DFT-r2SCAN gives Ba2ZnIrO6 (No. 225) a theoretical density of 7.86 g cm⁻³, an energy relative to competing phases of -23 meV/atom and an E_coh of 4.98 eV/atom.